First-principles data

## Zr6MnRu3Ga2O2 (Imm2)
r2SCAN meta-GGA results
shear modulus: 91 GPa
Young's modulus of elasticity: 233 GPa

## tetragonal NiAs2O4 (P42/mbc)
r2SCAN+U results
shear modulus: 31 GPa
Young's modulus of elasticity: 81 GPa

## cubic Zr3FeCo2N (zirconium iron cobalt nitride) (Fd-3m)
r2SCAN meta-GGA results
shear modulus: 97 GPa
Young's modulus of elasticity: 244 GPa

## trigonal Na2Ti3N4 (sodium titanium nitride) (P-3m1)
r2SCAN meta-GGA results
shear modulus: 40 GPa
Young's modulus of elasticity: 107 GPa

## cubic intermetallic MnRu (Pm-3m)
r2SCAN meta-GGA results
shear modulus: 112 GPa
Young's modulus of elasticity: 285 GPa

## orthorhombic Zr3FeB4 (zirconium iron boride) (Pmmm), spin-unpolarized
r2SCAN meta-GGA results
shear modulus: 160 GPa
Young's modulus of elasticity: 382 GPa

## MoCrB4 (P3m1)
r2SCAN meta-GGA results
shear modulus: 223 GPa
Young's modulus of elasticity: 526 GPa

## ZrNb2Fe5 (P63mc)
r2SCAN meta-GGA results
shear modulus: 78 GPa
Young's modulus of elasticity: 199 GPa

## tetragonal intermetallic Ti5Mn4 (I4/mmm)
GGA-PBEsol results
shear modulus: 48 GPa
Young's modulus of elasticity: 131 GPa

## tetragonal intermetallic ReFe (P4/nmm)
r2SCAN meta-GGA results
shear modulus: 114 GPa
Young's modulus of elasticity: 298 GPa

## triclinic Mn2Si4O11 (P-1)
r2SCAN+U+rVV10 results
shear modulus: 29 GPa
Young's modulus of elasticity: 75 GPa

## tetragonal Ni5SbSe2 (I4/mmm)
r2SCAN meta-GGA results
shear modulus: 25 GPa
Young's modulus of elasticity: 61 GPa

## LiNbMoB6 (P63/mmc)
r2SCAN meta-GGA results
shear modulus: 246 GPa
Young's modulus of elasticity: 561 GPa

## tetragonal Ca6AuO8 (calcium gold oxide) (I4/mmm)
r2SCAN meta-GGA results
shear modulus: 65 GPa
Young's modulus of elasticity: 163 GPa

## monoclinic BiAl(BO3)2 (C2)
r2SCAN meta-GGA results
shear modulus: 20 GPa
Young's modulus of elasticity: 50 GPa

## tetragonal intermetallic RhIn3 (P42/mnm)
r2SCAN meta-GGA results
shear modulus: 49 GPa
Young's modulus of elasticity: 125 GPa

## orthorhombic Pt2Al3Si (platinum aluminum silicide) (Cmc21)
r2SCAN meta-GGA results
shear modulus: 37 GPa
Young's modulus of elasticity: 104 GPa

## rhombohedral Ti4FeNi3Pb3Bi (R3m)
r2SCAN meta-GGA results
shear modulus: 59 GPa
Young's modulus of elasticity: 152 GPa

## Gd3In5O12 (Ia-3d)
r2SCAN meta-GGA results
shear modulus: 57 GPa
Young's modulus of elasticity: 150 GPa

## orthorhombic intermetallic VSn2 (Fddd)
GGA-PBEsol results
shear modulus: 58 GPa
Young's modulus of elasticity: 148 GPa

## monoclinic Ba6Hf3TaMoTcO18 (Pm)
r2SCAN meta-GGA results
shear modulus: 106 GPa
Young's modulus of elasticity: 263 GPa

## monoclinic ZrV2O5 (zirconium vanadium oxide) (Cc)
r2SCAN+U results
shear modulus: 75 GPa
Young's modulus of elasticity: 199 GPa

## FeCo3 (P4/mmm)
r2SCAN meta-GGA results
shear modulus: 108 GPa
Young's modulus of elasticity: 275 GPa

## Cu4Mn3FeIn8O20 (P-6m2)
r2SCAN+U results
shear modulus: 42 GPa
Young's modulus of elasticity: 116 GPa

## cubic Pd13Te3 (palladium telluride) (Fd-3m)
r2SCAN meta-GGA results
shear modulus: 25 GPa
Young's modulus of elasticity: 71 GPa

## rhombohedral intermetallic Ni2RhPd2 (R-3m)
r2SCAN meta-GGA results
shear modulus: 89 GPa
Young's modulus of elasticity: 233 GPa

## orthorhombic intermetallic YCu (Cmcm)
r2SCAN meta-GGA results
shear modulus: 16 GPa
Young's modulus of elasticity: 46 GPa

## KLiMn5Cu2As5 (P-4m2)
r2SCAN meta-GGA results
shear modulus: 25 GPa
Young's modulus of elasticity: 63 GPa

## VMo (Pm-3m)
r2SCAN meta-GGA results
shear modulus: 66 GPa
Young's modulus of elasticity: 180 GPa

## monoclinic MgBe8P6 (magnesium beryllium phosphide) (P2/m)
r2SCAN meta-GGA results
shear modulus: 69 GPa
Young's modulus of elasticity: 166 GPa

## CrTi3Se6S2 (Cm)
r2SCAN+rVV10 results
shear modulus: 23 GPa
Young's modulus of elasticity: 57 GPa

## monoclinic GdTaO4 (gadolinium tantalum oxide) (P2/c)
r2SCAN meta-GGA results
shear modulus: 74 GPa
Young's modulus of elasticity: 193 GPa